Computed values

Calculations on Hg2ZnTe3 (I-4m2) with Stillinger-Weber (force field) (remark: without LO-TO splitting) yield a highest zone-center phonon of 258 cm-1. With PET-OMat-S (machine-learned potential), we obtain for SnSi6C (Cm) (remark: without LO-TO splitting) a highest zone-center phonon of 721 cm-1.